First-principles data

- NiFe [P-6m2], (11-20) surface plane, film thickness 8.6 Å: DFT-PBEsol surface energy 2.61 J/m2
- AuCuSn2 [P-3m1], (10-10) surface plane, film thickness 3.7 Å: DFT-PBEsol (remark: doubtful: it includes the strain energy of another functional's geometry) surface energy 0.78 J/m2
- zinc-blende ZnS [F-43m], (110) surface, 15.4 Å film: LAK (remark: doubtful: it includes the strain energy of another functional's geometry) surface energy 0.59 J/m2
- CaAl2C2 [P2/m], (110) surface plane, film thickness 10.0 Å: DFT-PBE surface energy 0.43 J/m2
- Li2Bi2Se3S [Imm2], (100) surface plane, film thickness 8.4 Å: DFT (LDA) surface energy 0.42 J/m2
- B19 WIr [Pmma], (100) surface, 4.4 Å film: PET-OMAD-S (machine-learned potential) surface energy 2.72 J/m2
- rocksalt ScN [Fm-3m], (110) surface plane, film thickness 4.7 Å: DFT-PBE (remark: doubtful: it includes the strain energy of another functional's geometry) surface energy 3.00 J/m2
- AuAg3 [P6_3/mmc], (0001) surface plane, film thickness 9.4 Å: RPBE (remark: doubtful: it includes the strain energy of another functional's geometry) surface energy 0.46 J/m2
- anti-K2NiF4-type Sr4Sb2O, (100) surface plane, film thickness 12.3 Å: DFT-PBEsol surface energy 0.82 J/m2
- ordered ZnS0.5Se0.5 [P3m1], (11-20) surface plane, film thickness 5.9 Å: PET-OMat-S (machine-learned potential) surface energy 0.32 J/m2
- HfGeO4 [Cmmm], (100) surface plane, film thickness 9.8 Å: optB88-vdW (remark: doubtful: it includes the strain energy of another functional's geometry) surface energy 1.18 J/m2
- CuBiOTe [P4/nmm], (100) surface plane, film thickness 4.0 Å: PET-OMAD-S (machine-learned potential) surface energy 0.37 J/m2
- PbCdTe2 [R-3m], (11-20) surface, 6.6 Å film: DFT-PBEsol surface energy 0.44 J/m2
- tetragonal WO3 [P4/ncc], (100) surface plane, film thickness 13.1 Å: DFT-PBEsol surface energy 0.92 J/m2
- D019 Ni3Sn, (0001) surface plane, film thickness 10.5 Å: RPBE (remark: doubtful: it includes the strain energy of another functional's geometry) surface energy 1.07 J/m2
- Al4PAs2Sb [P3m1], (11-20) surface plane, film thickness 4.1 Å: DFT-PBE surface energy 0.49 J/m2